According to mBJ, InGa₃Al₂N₆ (space group Cm) ((001) biaxial strain, ε = +2%) has a CBM effective mass of 0.26 m_e.
According to DFT-r2SCAN, Sr₂CaMoO₆ (space group Fm-3m) has a CBM effective mass of 0.90 m_e.
At the DFT-r2SCAN level, a two-dimensional (2D) nanosheet of BiAs₅Se₂Te₇ shows a CBM effective mass of 0.15 m_e.
At the DFT-r2SCAN level, Pd₃Nb₂S₈ (space group Pbam) (constrained to the Pd₃Nb₂Se₈ lattice) (remark: doubtful: a control may not isolate what it is meant to, or may not be quite as described) shows a CBM effective mass of 0.80 m_e.
According to rev-vdW-DF2, MgSn3O4 (space group P4mm) has a CBM effective mass of 0.49 m_e.
According to rev-vdW-DF2, Sc2Ge2O5 (space group P-3m1) has a CBM effective mass of 0.63 m_e.
At the DFT-PBE level, Pb₂AlTaO₆ (space group Fm-3m) shows a CBM effective mass of 0.28 m_e.
At the DFT-PBEsol level, Sc3AlO6 (space group R3) (remark: doubtful) shows a CBM effective mass of 2.36 m_e.